DFT results

DFT-r2SCAN gives Rh6LaSi3Sb (P-6m2) an absorptive part of the interband relative permittivity at 3 eV of 14 and an absorptive part of the interband relative permittivity at 5 eV of 8.9.
DFT-r2SCAN gives Ga2BaGe2 (P-3m1) an absorptive part of the interband relative permittivity at 3 eV of 20 and an absorptive part of the interband relative permittivity at 5 eV of 8.6.